PBEsol+D3(BJ) predicts that Si₃N₄ (silicon nitride) in P6₃/m (at 20 GPa, started as P63) has a H − H(I4̄3d) of 35.39 meV per atom.